Simulation summary

Crystal, Case, Theory, Remark, Result
"Cl-modified α-Al2O3(0001) (O → 2 Cl, 5.1 nm⁻², from the bare surface)", "recoil ejection of AlCl from the surface, kick along the outward normal to the group fragment of 1 Al and 1 Cl as a whole with ligands that it shared with its neighbours, which has 2 Al-O, 2 Al-Cl and 1 Cl-Al bonds to the surface and whose Al lies 4.32 Å below the highest atom, 1.37 nm² cell at 0 K", RPBE on r2SCAN geometries, not checked against measurements, frozen-atom removal energy (to take neutral fragment of 1 Al and 1 Cl far away with every atom frozen) 8.70 eV
amorphous HfO2 (6.7 OH per nm²) after substitution of Cl for OH at 3.3 per nm², "recoil ejection of HfCl from the surface, HfCl (bridging ligands included) kicked normal to and out of the surface, 5 Hf-O, 1 Hf-Cl and 1 Cl-Hf bonds to the surface, Hf lying 3.39 Å below the top atom, 1.19 nm² lateral cell, 0 K", r2SCAN+rVV10 on r2SCAN geometries, not checked against measurements; a learned potential made the glass, unrelaxed removal energy of neutral HfCl (all atoms fixed) 21.45 eV